crystal & space group & system & functional & remark & result & measured \\
\hline
L10 CoPt(101) surface & P4/mmm, No. 123 & 10.9 Å film & EAM (force field) & - & γ_surf 2.41 J/m² & - \\
Mg2CdZnO4 & Pm, No. 6 & - & mBJ & - & calculated largest spacing between adjacent energy levels near the Fermi level 2.822 eV; calculated ε(lowest unoccupied) − ε(highest occupied) 2.822 eV & - \\
Mg2GeSnN4 & Pc & - & DFT-LDA & - & volume per atom 12.8 A^3/atom & - \\
InGaPSb & P3m1, No. 156 & Cd_In, 1 in 9 & DFT-LDA & - & DOS near EF (about ±0.4 eV) 0.180 states/eV per atom & - \\
Nb3Ir & Pm-3n & neutral Ir vacancy, 32-atom cell, Ir-rich & r2SCAN meta-GGA & - & defect formation enthalpy ΔHf 5.64 eV & - \\
ordered Sn0.25Si0.75(11-20) surface & P3m1, No. 156 & 6.1 Å film, hydrogen-capped & DFT (PBE) & - & z_max − z_min of the non-H nuclei in the slab 4.250 angstrom; d_min (non-H atoms only) 2.370 angstrom & - \\
CoCu3Sn4(10-10) surface & P-3m1, No. 164 & 10.4 Å film & DFT (PBEsol) & - & DOS near EF (about ±0.2 eV) 0.569 states/eV per atom & - \\
CdGeS2 & Pm, No. 6 & - & MACE-MPA-0 (machine-learned potential) & - & mixing energy relative to GeS and CdS in the R3m structure -6.859 meV atom⁻¹ & - \\
ordered In0.2Ga0.8As(100) surface & Imm2, No. 44 & 8.3 Å film & WC & - & ionization potential (IP) 4.99 eV & - \\
NbWS4 & P-6m2, No. 187 & Ta_Nb, 1 in 4 & PET-OMat-S (machine-learned potential) & doubtful: it includes the strain energy of another functional's geometry & substitutional energy -0.12 eV & - \\
LiSrTiH6 & F-43m, No. 216 & Zn_Li, 1 in 4 & r2SCAN meta-GGA & - & unit-cell parameter a 7.604 angstrom; average distance from the dopant site to its 6 nearest neighbors 1.846 angstrom; ΔV_atom/V_atom -1.341 % & - \\
Mg2CdO3(010) surface & Immm, No. 71 & 6.7 Å film & LDA (VWN) & - & calculated min. direct gap 1.844 eV & - \\
RbCuBr3 & Pbcn & (010) surface, 6.1 Å film & DFT-LDA & not the ground state & net magnetic moment μ 0.00 Bohr magnetons per atom & - \\
MnFe5 & C2/m, No. 12 & - & DFT (PBEsol) & - & calculated VBM–CBM gap 0.00 eV & - \\
InAl2P2As & P3m1, No. 156 & - & PET-OMat-S (machine-learned potential) & - & min. optical phonon freq. at Γ (imag. as negative) 54.67 cm^-1 & - \\
MnS2 & P-1, No. 2 & - & r²SCAN+D3(BJ) & - & ΔHf -0.56 eV/atom & MnS2 (Pa-3): formation enthalpy = -225.71 kJ/mol (298 K) \\
LaPd5 & P6/mmm, No. 191 & neutral V_Pd (6-fold site), 36-atom cell & DFT (PBEsol) & - & mean radial displacement of the defect's first coordination shell (positive outward) -0.074 angstrom; largest displacement magnitude among host-lattice atoms 0.170 angstrom & - \\
Cs3Mg3BrCl8 & Cm & - & r2SCAN meta-GGA & - & volume per atom 28.0 A^3/atom & - \\
ordered Zn0.75Cd0.25O & P-43m, No. 215 & - & HSE06 hybrid DFT & doubtful: it includes the strain energy of another functional's geometry & mixing energy relative to ZnO and CdO in the F-43m structure 25.74 meV atom⁻¹ & - \\
rocksalt PbS(001) surface & - & 14.8 Å film & WC & - & calculated VBM–CBM gap 0.70 eV & bulk PbS (galena, Fm-3m): band gap = 0.4 eV \\
CaGa2P2 & P63/mmc, No. 194 & neutral V_P, 30-atom cell, from the pure elements & PET-OMat-S (machine-learned potential) & - & defect formation enthalpy ΔHf 2.60 eV & - \\
CoPtGeSi(001) surface & P21, No. 4 & 11.0 Å film & DFT (PBE) & - & γ_surf 1.00 J/m² & - \\
Hg2In(100) surface & I4/mmm, No. 139 & 3.7 Å film & DFT (PBEsol) & - & DOS near EF (about ±0.2 eV) 0.562 states/eV per atom & - \\
orthorhombic La2CuO4 & - & Li_Cu, 1 in 4 & r²SCAN+SOC & doubtful: it includes the strain energy of another functional's geometry & substitutional energy -2.78 eV & - \\